Calculated properties

[r2SCAN meta-GGA] ilmenite-type ZnSnO3 (R-3): ρ = 6.76 g/cm3, E_compound − E_competing phases = 55 meV/atom, E_coh = 4.37 eV per atom